| crystal | space group | system | functional | remark | result |
|---|---|---|---|---|---|
| alpha-alumina | R-3c | Tc dopant on an Al site (Tc_Al), charge state +1, total spin 3/2, approximate point group C3 | PBEsol on HSE06 geometries | - | total net spin on aluminum atoms 0.07 electrons; total net spin on oxygen atoms 0.71 electrons; total net spin on technetium atoms 2.22 electrons |
| wurtzite aluminum nitride | P6_3mc | Ge–Li defect pair (Ge_Al–Li_Al), q = +1, S = 1, approximate C1 symmetry | HSE06 hybrid DFT | the ground state is unsure | total net spin on aluminum atoms 0.00 electrons; total net spin on germanium atoms 0.00 electrons; total net spin on lithium atoms 0.07 electrons; total net spin on nitrogen atoms 1.93 electrons |